formula, symmetry, system, functional, result
rhombohedral CoAg3Al3, R3m, -, PBEsol+DMFT, largest screened d-shell local moment in the paramagnetic phase 0.589 μ_B; maximum equal-time d-shell moment 1.493 μ_B; ratio of the quasiparticle effective mass to the band mass 1.675
orthorhombic YSc6GaN8, Pmm2, "neutral Vac(Sc) (site 2 of 6), 32-site supercell, all Δμ = 0 relative to the elemental phases", DFT-PBEsol, E_f 9.42 eV